First-principles data

trigonal In₂PAs in P3m1 by PBEsol+D3(BJ) -> elastic constant C33 125.3 GPa, elastic constant C44 23.48 GPa, Poisson's ratio (Hill average) 0.310, Vickers hardness (empirical estimate) 4.359 GPa, longitudinal speed of sound in a polycrystal 4.453 km/s, transverse speed of sound in a polycrystal 2.336 km/s
hexagonal In₂GaAlO₆ in P6̄m2 by PBE -> elastic constant C33 274.5 GPa, elastic constant C44 97.10 GPa, Poisson's ratio (Hill average) 0.303, longitudinal speed of sound in a polycrystal 6.833 km/s, transverse speed of sound in a polycrystal 3.635 km/s, elastic Debye temperature 533.6 K
tetragonal HgZn in P4/mmm by PBE -> elastic constant C33 92.02 GPa, elastic constant C44 6.27 GPa, Poisson's ratio (Hill average) 0.437, longitudinal speed of sound in a polycrystal 2.158 km/s, transverse speed of sound in a polycrystal 0.721 km/s, elastic Debye temperature 89.38 K
TiSSe in P-3m1 by PBE+D3(BJ) -> elastic constant C33 40.95 GPa, elastic constant C44 5.88 GPa, Poisson's ratio (Hill average) 0.314
trigonal Al₂SeS in P3̄m1, using the Ga₂SeS cell parameters by LDA -> elastic constant C33 52.01 GPa, elastic constant C44 12.44 GPa, Poisson's ratio (Hill average) 0.256
hexagonal AlBNAs in P6̄m2 by PBE+D3 -> elastic constant C33 26.54 GPa, elastic constant C44 8.02 GPa, Poisson's ratio (Hill average) 0.249
trigonal GaAlN₂ in P3m1 by PBE -> elastic constant C33 377.9 GPa, elastic constant C44 97.07 GPa, Poisson's ratio (Hill average) 0.243, Vickers hardness (empirical estimate) 17.00 GPa, longitudinal speed of sound in a polycrystal 8.494 km/s, transverse speed of sound in a polycrystal 4.949 km/s
trigonal InGaNAs in P3m1 by PBE+D3 -> elastic constant C33 174.1 GPa, elastic constant C44 24.77 GPa
wurtzite SiGe by revPBE -> elastic constant C33 172.0 GPa, elastic constant C44 44.01 GPa
rhombohedral GeSe in R3m by PBEsol -> elastic constant C33 54.31 GPa, elastic constant C44 37.59 GPa, Poisson's ratio (Hill average) 0.222, longitudinal speed of sound in a polycrystal 4.015 km/s, transverse speed of sound in a polycrystal 2.401 km/s, elastic Debye temperature 279.7 K
trigonal GeSi₅ in P3m1 by PBE -> elastic constant C33 181.1 GPa, elastic constant C44 54.94 GPa
wurtzite silicon carbide by PBEsol -> elastic constant C33 545.4 GPa, elastic constant C44 150.2 GPa, Poisson's ratio (Hill average) 0.175, Vickers hardness (empirical estimate) 27.89 GPa, longitudinal speed of sound in a polycrystal 12.07 km/s, transverse speed of sound in a polycrystal 7.574 km/s; vs observed: SiC (phase not stated): Poisson's ratio 0.19 (ceramic, sintered), Vickers hardness 25.5 GPa, longitudinal speed of sound 12099 m/s (ceramic), transverse speed of sound 7.2 km/s (ceramic, armour-grade tile, density 3.155 g/cm3, ultrasonic)